First-principles data

delafossite CuRhO2 / PBEsol (remark: without LO-TO splitting) / maximum zone-center phonon frequency (no LO-TO splitting): 688 cm⁻¹
GaAlNP [R3m, rhombohedral], at 5 GPa / PET-OMat-S (machine-learned potential) / lowest optical phonon frequency at Γ (imaginary shown as negative): 114.9 cm⁻¹
ZnCl2 [R-3m], on the lattice of NiCl2 / rev-vdW-DF2 (remark: without LO-TO splitting) / maximum zone-center phonon frequency (no LO-TO splitting): 272 cm⁻¹
Fe2CoPd [P4/mmm, tetragonal], -3.6% uniaxial strain along [001], other dimensions held / EAM (force field) / strain energy per atom: 7.404 meV per atom / uniaxial stress (tension positive): -5.237 GPa
TaMoCN [R3m, rhombohedral] / r²SCAN / calculated energy band gap: 0.0 eV
Pd6GeSi2 [P-6], -3% biaxial strain in the (0001) plane / PBEsol / strain energy per atom: 13.97 meV per atom / average of the two in-plane principal stresses (tension taken as positive): -5.316 GPa
TaSi [Cmmm, orthorhombic] / PBE / mean density of states in a window of roughly ±0.2 eV centred on E_F: 0.417 states/eV per atom / average Fermi velocity: 8.186 10⁵ m/s / isotropic shear modulus μ (Hill approximation): 92.00 GPa / aggregate Young's modulus Y (VRH): 236.2 GPa
nickel phosphorus trisulfide (NiPS3) [C2/m, monoclinic], +1% biaxial strain in the (001) plane, other dimensions held / PBE+D3(BJ) / total magnetic moment per atom: 0.0 μB per atom